DFT results

formula & case & theory & remark & Bader charge of Ne [e] & largest displacement of an atom of the glass [Å] & strain energy of the glass [eV] \\
\hline
GeS2 glass & one Ne atom, at one cell's bottleneck, centred 2.69 Å from the nearest atom of the undisturbed glass, closest contact Ne to S 2.78 Å, at the transition state & r2SCAN+rVV10 & a learned potential made the glass; the top is approximate, as no saddle converged & -0.04 & 0.36 & 0.06 \\